We ran r2SCAN meta-GGA on a Ga atom (with a share of the trapped electrons; neighbours O at 1.84, 1.89 and 1.92 Å; nearest metal In at 2.62 Å; 3.68 Å from the defect) at interstitial H (charge -1; as a hydroxyl; nearest metals Ga at 2.4 Å, Zn at 2.5 Å, In at 2.5 Å, Zn at 3.0 Å and In at 3.0 Å) in low-density non-crystalline InGaZnO4 (mass density 4.75 g/cm³) (remark: a learned potential made the glass; it may ionize in a larger cell; metals trap two of the electrons, and in HSE06 such forms are almost never as stable as charge +1) and found that its change in s-orbital occupation in the atomic sphere relative to the same atom in the defect-free structure is 0.11.